Simulation summary

We ran r²SCAN on monoclinic Mg17PtAl11 (space group Cm) and found that its ΔH_f is -0.11 eV per atom.
When orthorhombic Ca3Co8B6 (space group Fmmm) is calculated with r²SCAN, the avg. Im ε_inter for λ from 800 to 2500 nm is 29.
We ran r2SCAN+rVV10 on rhombohedral KNdS2 (space group R-3m) and found that its occupation n_3p per K atom is 6.0, its mean energy of the filled potassium 3p states measured from the valence band edge is -12.56 eV, its occupation n_5d per Nd atom is 1.8, its occupation n_3p per S atom is 4.9 and its mean energy of the filled sulfur 3p states measured from the valence band edge is -1.24 eV.
We ran r²SCAN on Zr4GaC2Bi (space group P-6m2) and found that its occupation n_2p per C atom is 3.3, its band center ε_2p − E_F of occupied C states is -3.38 eV, its occupation n_6s per Bi atom is 1.7, its band center ε_6s − E_F of occupied Bi states is -11.80 eV, its occupation n_6p per Bi atom is 3.4 and its band center ε_6p − E_F of occupied Bi states is -3.70 eV.
When orthorhombic TiV2Fe (space group Immm) is calculated with r²SCAN, the ε_2 at 0.5 eV excluding the intraband (Drude) term is 20, the ε_2 at 0.75 eV excluding the intraband (Drude) term is 26, the ε_2 at 1 eV excluding the intraband (Drude) term is 36, the ε_2 at 1.25 eV excluding the intraband (Drude) term is 44, the ε_2 at 1.5 eV excluding the intraband (Drude) term is 41 and the ε_2 at 2 eV excluding the intraband (Drude) term is 38.
When tetragonal YCu2Zn2 (space group I4/mmm) is calculated with r²SCAN, the average volume per atom is 16.6 Å3/atom.
We ran r²SCAN on Ti4NiRu (space group P4/mmm) and found that its average volume per atom is 14.8 Å3/atom.
When Pd14PtIn (space group Amm2) is calculated with r²SCAN, the occupation n_4d per Pd atom is 9.3, the band center ε_4d − E_F of occupied Pd states is -2.53 eV, the occupation n_5d per Pt atom is 9.0, the band center ε_5d − E_F of occupied Pt states is -2.98 eV, the occupation n_5s per In atom is 1.1 and the band center ε_5s − E_F of occupied In states is -6.64 eV.